| Formula | Case | Functional | Result |
|---|---|---|---|
| diamond cubic silicon | defect pair of an iron interstitial and a substitutional gallium impurity, charge state +1, S = 2, approximately Cs symmetry | DD-PBE0 on HSE06 geometries | total spin population on the Fe atoms 2.79 electrons; total spin population on the Ga atoms 0.09 electrons; total spin population on the Si atoms 1.12 electrons |
| alpha-gallium nitride | iron interstitial, q = +1, S = 3/2, approximately C_3v symmetry | PBEsol on HSE06 geometries | total spin population on the Fe atoms 2.61 electrons; total spin population on the Ga atoms 0.06 electrons; total spin population on the N atoms 0.33 electrons |